Computed values

| Crystal | Space group | Functional | Remark | top zone-centre optical mode [cm-1] |
|---|---|---|---|---|
| Cd3Pt4Cu | I4/mmm, #139 | DFT (r2SCAN) | without LO-TO splitting | 192 |